Simulation summary

With r²SCAN+rVV10, we obtain for SrIrAs (Pnma) a volume of 24 Å³/atom.
With r²SCAN+rVV10, we obtain for CsTlO (#12) a volume of 27 Å³/atom.
With DD-r²SCANH with spin-orbit coupling, we obtain for K2TeS2 (Imm2) a computed band gap of 2.2 eV.
Calculations on rocksalt LaBi with HSE06 with spin-orbit coupling yield a band gap by HSE06 with spin-orbit coupling of 0.00 eV, an inversion energy by HSE06 (negative if inverted) of -0.26 eV and a topological band gap by HSE06 of 0.00 eV.
With r2SCAN, we obtain for LiCa₃NbN₄ (#15) a magnetic moment of 0.0 μB/atom.
With r²SCAN+rVV10, we obtain for Sn₂BrF₃ (#164) a formation energy of -2.0 eV/atom.
Calculations on Cs2K2UO5 (C2) (temperature: 300) with Boltzmann equation in PET-OMat, on a structure that the potential relaxed and DFT didn't yield a mean lattice thermal conductivity at 300 K by the Boltzmann equation in a learned potential of 1.13 W/(m K), a lattice thermal conductivity in its best direction at 300 K by the Boltzmann equation in a learned potential of 1.29 W/(m K), a lattice thermal conductivity in its worst direction at 300 K by the Boltzmann equation in a learned potential of 1.04 W/(m K), a ratio of the best direction's lattice thermal conductivity to the worst's at 300 K by the Boltzmann equation in a learned potential of 1.24, a mean lattice thermal conductivity with one isotope of each element at 300 K by the Boltzmann equation in a learned potential of 1.13 W/(m K) and a mean width of the phonons, as a share of their frequency, at 300 K by the Boltzmann equation in a learned potential of 4.8 %.
Calculations on Na₃TaO₄ (#217) with r2SCAN yield an electronic permittivity of 3.05, a lowest optical vibration at Γ of 90 cm⁻¹ and a highest vibration at Γ, with the longitudinal shift of 792 cm⁻¹.